First-principles data

Compound & Case & Method & Remark & Result \\
\hline
zinc blende GaN with Li on 4.17% of the cation sites and Nb on 4.17% of the cation sites & stress-free, one quasi-random Ga44Li2Nb2N48 cell & HSE06 on r²SCAN+rVV10 geometries & this method missed its lab check & calculated electronic band gap (counting any defect levels) 1.72 eV \\
Sr-doped, O-deficient Pca2_1 HfO₂ with Sr on 3.12% of cation sites and O vacancies on 1.56% (charge-compensating) plus 1.56% (uncompensated) of the O sites & stress-free, one SQS (Hf₃₁SrO₆₂), homogeneous switching, polar layers become spacers and spacers become polar & HSE06 on r²SCAN+rVV10 geometries & another path to the same state is lower & calculated electronic band gap (at the transition state) 2.42 eV \\